Calculated properties

Ca2RuH6 in Fm-3m, cubic; r2SCAN+rVV10; ΔE_f: -0.7 eV/atom
tungstia in R3c, rhombohedral; r2SCAN+U; total magnetic moment per atom: 0.0 μB per atom
CsNaThTe3 in Cmcm, orthorhombic, element: Cs; PBEsol, harmonic; one-dimensional root mean square displacement of cesium atoms at 298 K (PBEsol): 0.185 Å
K2AgAs in Cmcm; DFT (r2SCAN); optical dielectric constant: 6.27
β-zirconium monosilicide; DFT (r2SCAN); room-temperature resistivity: 13 μΩ-cm [lab value: ZrSi (phase not stated): resistivity = 49 μΩ cm (298 K)]
YScS in P4/nmm, tetragonal; DFT (r2SCAN); total magnetic moment per atom: 0.0 μB per atom
BaGaSn in P3m1, trigonal; r2SCAN+rVV10; width of the photon-energy range with indefinite permittivity: 0.00 eV; chroma: 11; perceptual lightness L*: 70; a* (+ red, − green): 11; b* (yellowness/blueness): 0.00; lowest of the three principal plasma energies: 3.03 eV
CsCuS2 in Cmcm, orthorhombic; hybrid DFT (HSE06); calculated E_gap: 1.8 eV
ScIrSn4 in I4/mcm, tetragonal; r2SCAN, from the optical spectrum; Drude plasma frequency: 3.62 eV
NaPbBiF6 in P3, trigonal; at 0 K, r2SCAN; largest clamped electro-optic coefficient: 15.41 pm/V; n³r^S in the optimum orientation: 86.2 pm/V; maximum clamped n³r/ε (ε along the applied field): 1.80 pm/V
RuPtBe2 in Fm-3m, cubic; DFT (r2SCAN); flat-surface solar absorptance: 28 %; plasmonic figure of merit −ε′/ε″ at 633 nm: 0.90; power reflection coefficient at 633 nm: 64 %; daylight transmittance at a film thickness of 10 nm: 45 %; absolute reflectance anisotropy between polarizations at 633 nm: 0 points; plasma frequency anisotropy ω_p,mid/ω_p,max along the principal axes: 1
SrLu2O(BO3)2 in Pnma, orthorhombic; DFT (r2SCAN); ΔE_f: -3.3 eV/atom
Cs3Sb2I6Cl3 in P3m1, trigonal; r2SCAN+rVV10; formation energy ΔE_cp relative to the most competing phases: 27 meV per atom
NaZn4P3 in P4/mmm, tetragonal; r2SCAN+rVV10; calculated E_gap: 0.6 eV
potassium germanium tribromide in Cc, monoclinic; r2SCAN+rVV10; volume: 33 Å³/atom
NiAs-type titanium monoantimonide; DFT (r2SCAN); phonon-limited resistivity along the most conductive direction at 300 K: 17.76 μΩ-cm; resistivity anisotropy ρ_max/ρ_min: 4.09; phonon-limited resistivity at 77 K from the Ziman formula (r2SCAN): 5.31 μΩ-cm; temperature coefficient of the phonon-limited resistivity at 300 K in r2SCAN: 0.37 % per K; r2SCAN Drude scattering time τ at 300 K: 16.0 fs; r2SCAN plasma frequency: 2.92 eV
Mg2HgSb2 in P3m1, trigonal; r2SCAN+rVV10; ΔE_f: -0.3 eV/atom
SrInSn in P63mc; DFT (r2SCAN); minimum over directions of the r2SCAN phonon-limited resistivity ρ at 300 K: 30.03 μΩ-cm; ratio of the largest to the smallest principal resistivity calculated with r2SCAN: 3.99; phonon-limited resistivity at 77 K from the Ziman formula (r2SCAN): 13.94 μΩ-cm; temperature coefficient of the phonon-limited resistivity at 300 K in r2SCAN: 0.339 % per K; r2SCAN Drude scattering time τ at 300 K: 6.7 fs; r2SCAN plasma frequency: 3.48 eV
Ru3Al2 in I4/mmm; DFT (r2SCAN); ΔE_f: -0.5 eV/atom
K2CoInH6 in Fm-3m, cubic; DFT (r2SCAN); mass density: 3.41 g/cm³; formation energy ΔE_cp relative to the most competing phases: 83 meV per atom; cohesion energy: 2.43 eV/atom
Sn2Ta2O7 in I41md, tetragonal; r2SCAN with independent particles and HSE06's gap, at 589 nm; Δn at 589 nm (for hν < direct E_g): 0.075; refractive index at 589 nm (for photon energies below the direct gap): 2.58
ordered Hf0.5Zr0.5B in R3m, rhombohedral; DFT (r2SCAN); mass density: 8.93 g/cm³; cohesion energy: 6.88 eV/atom; density of states at the Fermi energy: 0.29 per eV per atom
Pd5TlSe in P4/mmm, tetragonal; DFT (r2SCAN); ΔE_f: -0.3 eV/atom
Li2MgPt4Zn in P4/mmm; DFT (r2SCAN); ΔE_f: -0.7 eV/atom